First-principles data

Calculations on NH2NH adsorbed on Mo(321) already carrying 12.6 NH adsorbates per square nanometre (1.11 nm² cell) with rev-vdW-DF2 yield a net Bader charge on the adsorbate of -0.46 e, a work function change on adsorption of -0.03 eV and a highest harmonic wavenumber of the adsorbate of 3396 cm-1.
Calculations on cyclo[CH(SiI)CHCHCHCH] adsorbed on Si/Ti-terminated C54-TiSi2(131) (axes a < b < c) with rev-vdW-DF2 yield a net Bader charge on the adsorbate of -1.47 e, a work function change on adsorption (one adsorbate per 1.11 nm²) of -0.19 eV and a highest harmonic wavenumber of the adsorbate of 3120 cm-1.
Calculations on CF2 adsorbed on α-cristobalite SiO2(101) with 4.9 NH2 per nm² (coverage 0.61 per nm², intact) with r2SCAN+rVV10 (remark: the surface is metastable, as it has a lower form; at best metastable, as a reacted form is lower in r2SCAN+rVV10) yield a net Bader charge on the adsorbate of -0.30 e and a vacuum level shift on adsorption of 0.68 eV.
With rev-vdW-DF2, we obtain for N2H4 on (0001)-oriented ruthenium with a preadsorbed MeCp density of 1.9 × 10¹⁴ cm⁻² (1.59 nm² cell) a net Bader charge on the adsorbate of 0.08 e, a work function change on adsorption of -0.09 eV and a highest harmonic wavenumber of the adsorbate of 3375 cm-1.
With rev-vdW-DF2, we obtain for HI on (111)-oriented rhodium with a preadsorbed MeCp density of 1.9 × 10¹⁴ cm⁻² (1.57 nm² cell) (remark: a bond is so stretched that an adsorbate may be little more than its pieces; includes a transfer of charge that depends on the cell, and is probably overstated) a net Bader charge on the adsorbate of -0.43 e, a work function change on adsorption of 0.78 eV and a highest harmonic wavenumber of the adsorbate of 1216 cm-1.
With r2SCAN+rVV10, we obtain for SiH3(NMe2) adsorbed on amorphous Si3N4 with 4.3 F and 4.3 NH per nm² (coverage 0.86 per nm², intact) (remark: one small patch, and a learned potential made the glass; the surface is metastable, as it has a lower form) a net Bader charge on the adsorbate of 0.05 e and a vacuum level shift on adsorption of -0.31 eV.
Calculations on PH3 bound to hydroxylated monoclinic ZrO2(001), areal density of bridging OH 7.5/nm² (coverage 0.93 per nm², intact) with r2SCAN+rVV10 yield a net Bader charge on the adsorbate of 0.07 e and a vacuum level shift on adsorption of -0.48 eV.
Calculations on SiH4* on Co/Si-terminated CoSi(100) bearing 1.3 pre-adsorbed N,N′-diisopropylacetamidinate (iPr-amd) ligands per nm² (1.56 nm² cell, iPr-amd: N,N'-diisopropylacetamidinate) with rev-vdW-DF2 (remark: it may split as it lands) yield a net Bader charge on the adsorbate of -0.13 e, a work function change on adsorption of 0.12 eV and a highest harmonic wavenumber of the adsorbate of 2060 cm-1.
Calculations on CO/Re(0001), clean surface (coverage 0.95 per nm², intact) with r2SCAN+rVV10 yield a net Bader charge on the adsorbate of -0.67 e and a work function change on adsorption of 0.27 eV.
Calculations on WCl5 adsorbed on bare Pt(111) (coverage 0.94 per nm², intact) with r2SCAN+rVV10 (remark: the program warned about an electronic state) yield a net Bader charge on the adsorbate of -0.16 e, a work function change on adsorption of 0.09 eV and a magnitude of the adsorbate's Hirshfeld spin moment of 0.93 μB.
Calculations on SiH4 adsorbed on Ru/Si-terminated CsCl-type RuSi(110) precovered with 6.2 CO per nm² (0.97 nm² cell) with rev-vdW-DF2 (remark: it may split as it lands) yield a net Bader charge on the adsorbate of 0.08 e, a work function change on adsorption of -0.26 eV and a highest harmonic wavenumber of the adsorbate of 2150 cm-1.
Calculations on EtSH adsorbed on Ge(111), with one H on each top Ge atom (coverage 0.80 per nm², intact) with r2SCAN+rVV10 yield a net Bader charge on the adsorbate of -0.01 e and a vacuum level shift on adsorption of 0.07 eV.